crystal & case & functional & remark & E$_{B}$(Co 2p3/2) (E$_{F}$ = 0, calibrated to one experimental line) [eV] \\
\hline
bare CoSi2(111), ending in a Si-Co-Si trilayer & surface Co atom (bonded to 7 Si, and to Al of the adsorbate; 0.6 Å below the adsorbate-free surface's top heavy atom; one of 2 alike) beside reacted AlHMe2 (split into CH3Al (on Co and Si), H (on Co and Si) and CH3 (on Si)), coverage 0.91 per nm² & PBEsol ΔSCF on r²SCAN+rVV10 geometries & its lab check passed, but had no case like this; its calibration, in a metal, may not carry over; other products may be lower & 778.33 \\
clean Co(0001) & surface Co atom (bonded to 9 Co, and to C of the adsorbate; level with the adsorbate-free surface's top heavy atom; one of 6 alike) beside reacted GaMe3 (split into CH3Ga (on Co) and 2 × CH3 (on Co)), areal coverage of 1.19 per square nanometer & PBEsol ΔSCF on r²SCAN+rVV10 geometries & its lab check passed, but had no case like this; its calibration, in a metal, may not carry over; other products may be lower; about the mean of a spin-split line & 778.20 \\